DFT results

Crystal & System & Functional & Result \\
\hline
intermediate in the gas-phase formation of IrF5I and SiH2FI from IrF6 and SiH2I2 via ligand exchange & quartet, whose only reacting bonds are the old Ir-F and the new Si-F & ωB97X-D3(BJ) & S_rel (298 K, 1 bar, separated reactants as zero) -126.3 J/(mol K); sum of Hirshfeld charges on the atoms of the first reactant -0.30 e; α minus β electron population on the first reactant's atoms 2.00 \\
product complex of the gas-phase protolysis Rh(CH2CHCH2)3 + HN(CH3)2 → Rh(CH2CHCH2)2(N(CH3)2) + CH3CHCH2 & multiplicity = 1 & ωB97X-D3(BJ) & S_rel (298 K, 1 bar, separated reactants as zero) -181.0 J/(mol K); sum of Hirshfeld charges on the atoms of the first reactant 0.25 e \\
prereaction complex for gas-phase formation of Ir(NH2NH)F5 and HF from IrF6 and N2H4 by protonolysis & spin quartet & ωB97X-D3(BJ) & S_rel (298 K, 1 bar, separated reactants as zero) -119.9 J/(mol K); r_F–H (extra reactant–reactant bond) 1.58 Å; F-H MBO (additional reactant–reactant bond) 0.13; sum of Hirshfeld charges on the atoms of the first reactant -0.62 e; α minus β electron population on the first reactant's atoms 2.00 \\
an intermediate of the gas-phase silylation Rh(EtCp)(chd) + SiH4 → Rh(SiH3)(chd) + EtCpH & singlet, whose only reacting bonds are the old Rh-C and the new Rh-Si; EtCpH: 1-ethylcyclopentadiene, chd: 1,3-cyclohexadiene & ωB97X-D3(BJ) & S_rel (298 K, 1 bar, separated reactants as zero) -153.4 J/(mol K); r_Rh–H (extra reactant–reactant bond) 1.55 Å; Rh-H MBO (additional reactant–reactant bond) 0.72; sum of Hirshfeld charges on the atoms of the first reactant 0.20 e \\